DFT results

According to DFT-PBEsol, ordered Sn0.25Si0.75O2 [P3m1] has a computed min. direct gap of 3.212 eV.